formula & system & functional & remark & result \\
\hline
silicon (100) surface in the 2×1 reconstruction with one fluorine atom at each end of every dimer & etch step (*Si)2(*SiF)SiF + CF2(g) → (*Si)2SiF-CF2-*SiF (CF2 inserting into the Si-Si dimer bond), cell area 1.18 nm² & transition-state theory on HSE06-D3(BJ)//r2SCAN+rVV10 with a ωB97M-V cluster correction & r2SCAN+rVV10 missed its lab check on barriers; a barrierless path may exist & log10 of the rate of passage through the TS in s⁻¹ per free site from the gas-phase reactant at 1 Torr and 25 °C -0.3; log10 of the rate of passage through the TS in s⁻¹ per free site from the gas-phase reactant at 1 Torr and 250 °C 0.6; log10 of the rate of passage through the TS in s⁻¹ per free site from the gas-phase reactant at 1 Torr and 600 °C 1.2; log10(k/s⁻¹) for barrier crossing from the adsorbed state at 25 °C 6.5; log10(k/s⁻¹) for barrier crossing from the adsorbed state at 250 °C 9.0; log10(k/s⁻¹) for barrier crossing from the adsorbed state at 600 °C 10.3 \\
OH-terminated α-cristobalite SiO2(101), 4.9 single SiOH/nm² & reaction O-SiMe3* + NH3 → O-H* + SiMe3(NH2) (inhibitor's displacement; following O-H* + SiMe3(NMe2) → O-SiMe3* + HNMe2; the grafted Si is bonded to one O of the surface), 1.63 nm² supercell & transition-state theory on HSE06-D3(BJ)//r2SCAN+rVV10 & not checked against measurements; a higher saddle may lie on the way & log rate (base 10, s⁻¹ per free site) with the gas at 1 Torr as the initial state, at 100 °C -15.3; log rate (base 10, s⁻¹ per free site) with the gas at 1 Torr as the initial state, at 200 °C -11.8; log rate (base 10, s⁻¹ per free site) with the gas at 1 Torr as the initial state, at 300 °C -9.4; log rate (base 10, s⁻¹ per free site) with the gas at 1 Torr as the initial state, at 400 °C -7.8; log10(k/s⁻¹) from the adsorbed state at 100 °C -13.2; log10(k/s⁻¹) from the adsorbed state at 200 °C -7.9 \\